{"compound": "body-centered tetragonal tin", "space_group": "I4/mmm", "method": "DFT (r2SCAN)", "electronic DOS in a window of about ±0.4 eV centered on the Fermi energy [states/eV per atom]": 0.508}